Crystal  Symmetry  System  Functional  Electron work function [eV]
antiperovskite Mn₃RhN(310) surface  Pm3̄m  -  DFT-r2SCAN  3.91
CsTaTe3  P63/mmc  (11-20) surface  r²SCAN+rVV10  4.64
Ni₅GaAs(112) surface  P4/mmm  spin-paired calculation  DFT-r2SCAN  4.86
Mn2Pd5Sn  Pbam  (010) surface  DFT-r2SCAN  4.67
Sr₂Cu₆P₅(107) surface  I4/mmm  -  DFT-PBEsol  3.86
MnOs₃(101̄1) surface  P6₃/mmc  -  DFT-r2SCAN  4.56
Th3Bi2N2  I4/mmm  (105) surface  DFT-r2SCAN  3.68
CoGaGe  Pnma  (010) surface, no spin  DFT-r2SCAN  4.77
Y₂Ru₂O₇ pyrochlore(110) surface  -  -  DFT-r2SCAN  4.29
Ru₅ZnSi₄(101̄7) surface  R3̄m  -  DFT-r2SCAN  4.73
Fe₅Co₄Ge(110) surface  C2/m  -  DFT-r2SCAN  4.46
CuAu-type NiPt(001) surface  -  -  DFT-r2SCAN  4.24
NdCoZn4  P-6m2  (11-20) surface  DFT-r2SCAN  3.82
Au₂Sb₃(101̄1) surface  R3̄m  -  r²SCAN+rVV10  4.90
Sc6Ni2In  Immm  (100) surface, no spin  DFT-r2SCAN  2.89
Zr₃S(121) surface  P4₂/n  -  DFT-r2SCAN  3.58
WCoB(210) surface  Pnma  spin-paired calculation  DFT-r2SCAN  5.01
PrPd₂Si(101) surface  Pnma  -  DFT-r2SCAN  2.83
RhCu₈(100) surface  I4/mmm  -  DFT-PBEsol  4.67
Y2Co3Al9  Cmcm  (010) surface, no spin  DFT-r2SCAN  3.35
ScIrO₄(100) surface  P2/c  -  DFT-r2SCAN  6.55
CuMg₃O₄(100) surface  I4/mmm  -  DFT-r2SCAN  3.80
ZrCuSn(210) surface  Pnma  -  DFT-r2SCAN  4.01
Sc₂GeN(101̄0) surface  P6₃/mmc  -  r²SCAN+rVV10  3.28
Zr₅Sn₄(112̄2) surface  P6₃/mcm  -  DFT-r2SCAN  4.09
Y₃Zr₂N₄(011̄4) surface  P3̄m1  -  DFT-r2SCAN  2.26
BiPd₂Te₃(0001) surface  P3̄m1  -  r²SCAN+rVV10  4.53
CsGa₂(001) surface  P2₁/m  -  r²SCAN+rVV10  1.81
Mn₃Fe₃Ga₂(112) surface  P4̄m2  -  DFT-r2SCAN  4.66
V₃C(131) surface  Cmcm  -  DFT-r2SCAN  3.84
Zr2Ti2C3  C2/m  (31-1) surface  DFT-r2SCAN  3.56
NbNiAl(013) surface  Imma  -  DFT-r2SCAN  4.22